Calculated properties

Within r2SCAN+rVV10, a gain peak (mostly the antisymmetric Si-O stretch of O bonded to two Si) in the infrared difference spectrum (after less before, reacting groups only, field normal to the surface, 20 cm-1 line width) of the step O-H* + SiMe3(NMe2) → O-SiMe3* + HNMe2 on 2×1-reconstructed (100) face of silicon with each row consisting of identically oriented OH–Si–Si–H dimers (1.2 nm² cell) (remark: not checked against measurements; this method's intensities are noisy on Si and Ge, and weak ones by twofold or more; the product may have lower forms) is found to have an infrared intensity gained (per cell, as that of one line of the same height) of 230 km/mol.